Calculated properties

HfGe (Pnma, no. 62) by HSE06 hybrid DFT => electronic DOS in a window of about ±0.4 eV centered on the Fermi energy 0.214 states/eV per atom
VNbWC3 (I4mm, no. 107) by GGA-PBEsol => electronic DOS in a window of about ±0.4 eV centered on the Fermi energy 0.501 states/eV per atom, frequency of the highest optical mode at Γ in the computed cell 743.0 1/cm
NiSiP2 (C2, no. 5) by r2SCAN meta-GGA => electronic DOS in a window of about ±0.4 eV centered on the Fermi energy 0.393 states/eV per atom
CuSn (P2/m) by r2SCAN meta-GGA (remark: doubtful: it relaxed to a cell whose proportions differ from the given one's by over 8%) => electronic DOS in a window of about ±0.4 eV centered on the Fermi energy 0.376 states/eV per atom
RuNi3Si8 (Pm-3m, no. 221) by TPSS => electronic DOS in a window of about ±0.4 eV centered on the Fermi energy 0.238 states/eV per atom
In2BiO2 (Fmmm, no. 69) by r2SCAN+rVV10 => electronic DOS in a window of about ±0.4 eV centered on the Fermi energy 0.276 states/eV per atom
PtNiCu2 (P4/mmm) by vdW-DF-cx => electronic DOS in a window of about ±0.4 eV centered on the Fermi energy 1.379 states/eV per atom
ZrNbWN3 (P-3m1, no. 164) by HSE06 hybrid DFT => electronic DOS in a window of about ±0.4 eV centered on the Fermi energy 0.305 states/eV per atom
Pt5Ni (Amm2) by r2SCAN meta-GGA => electronic DOS in a window of about ±0.4 eV centered on the Fermi energy 1.205 states/eV per atom, spin polarisation of the electronic states near the Fermi level -27.83 %, maximum local spin moment 1.156 μ_B
Hf3Al2B4 (R32, no. 155) by HSE06 hybrid DFT => electronic DOS in a window of about ±0.4 eV centered on the Fermi energy 0.113 states/eV per atom
Mg2Pd2Al (C2/m, no. 12) by WC => electronic DOS in a window of about ±0.4 eV centered on the Fermi energy 0.356 states/eV per atom
CaRh3SnGe (P-6m2, no. 187) by optB88-vdW (remark: doubtful) => electronic DOS in a window of about ±0.4 eV centered on the Fermi energy 0.508 states/eV per atom
FePd2Pt (P4/mmm, no. 123) by vdW-DF-cx => electronic DOS in a window of about ±0.4 eV centered on the Fermi energy 1.053 states/eV per atom, spin polarisation of the electronic states near the Fermi level -45.24 %, maximum local spin moment 3.229 μ_B
Ti3Co2PtGe3 (R32, no. 155) by GGA-PBEsol => electronic DOS in a window of about ±0.4 eV centered on the Fermi energy 0.743 states/eV per atom, spin polarisation of the electronic states near the Fermi level -1.34 %, arithmetic mean of the Voigt and Reuss shear moduli 81.08 GPa, polycrystalline Young's modulus (Hill) 211.6 GPa, frequency of the highest optical mode at Γ in the computed cell 298.4 1/cm, maximum local spin moment 0.194 μ_B
beta-diniobium nitride by N12 => electronic DOS in a window of about ±0.4 eV centered on the Fermi energy 0.440 states/eV per atom
Cd3Zn2Sn (P4/mmm, no. 123) by HISS => electronic DOS in a window of about ±0.4 eV centered on the Fermi energy 0.292 states/eV per atom
Ti4C (Pm-3m, no. 221) by HSE06 hybrid DFT => electronic DOS in a window of about ±0.4 eV centered on the Fermi energy 1.076 states/eV per atom, frequency of the highest optical mode at Γ in the computed cell 617.3 1/cm
Ti2Mo2S5Te3 (P3m1, no. 156), +1.5% axial strain in the [1-100] direction by optB86b-vdW => electronic DOS in a window of about ±0.4 eV centered on the Fermi energy 0.471 states/eV per atom
NbMo2In9 (Fmmm, no. 69) by LDA (VWN) => electronic DOS in a window of about ±0.4 eV centered on the Fermi energy 0.563 states/eV per atom, spin polarisation of the electronic states near the Fermi level 8.28 %, maximum local spin moment 0.464 μ_B
La2W4SiGe3C2 (I4mm), +1.6% uniaxial strain along [110], other dimensions held by rMS-RPBEl => electronic DOS in a window of about ±0.4 eV centered on the Fermi energy 0.452 states/eV per atom
CdIn3Ga8 (P-4m2, no. 115) by r2SCAN meta-GGA => electronic DOS in a window of about ±0.4 eV centered on the Fermi energy 0.392 states/eV per atom, frequency of the highest optical mode at Γ in the computed cell 211.4 1/cm
WTiSe3Te (P3m1, no. 156), (0001)-plane biaxial strain: -4.5%, cell clamped out of plane by r2SCAN+D3(BJ) => electronic DOS in a window of about ±0.4 eV centered on the Fermi energy 0.376 states/eV per atom, strain-induced change in total energy 49.24 meV/atom, mean in-plane normal stress in the tension-positive convention -8.214 GPa
Mg3Hg3S4Se2 (P4mm) by optB88-vdW => electronic DOS in a window of about ±0.4 eV centered on the Fermi energy 0.246 states/eV per atom
Ga7P2N4Sb (R3m, no. 160) by GGA-PBEsol => electronic DOS in a window of about ±0.4 eV centered on the Fermi energy 0.138 states/eV per atom